Computed values

LDA gives zinc blende AlN with Be on 12.5% of the cation sites and Si on 12.5% of the cation sites (stress-free, one quasi-random Al36Be6Si6N48 cell) (remark: not checked against measurements) a total energy difference with respect to the wurtzite phase of 4.6 meV per formula unit.

LAK on r2SCAN geometries gives a Zn atom (bonded to 4 O; 3.56 Å from the defect) at interstitial H (charge -1; as H on metal; nearest metals Zn at 1.7 Å, In at 1.9 Å, Ga at 2.9 Å, Zn at 3.4 Å and Zn at 3.5 Å) in amorphous mixed oxide of indium, gallium and zinc in the atomic proportions 1:1:2 (remark: such values missed their lab check; a learned potential made the glass; usually not the lowest form at this charge) a nuclear quadrupole coupling constant C_Q of ⁶⁷Zn of -20.4 MHz.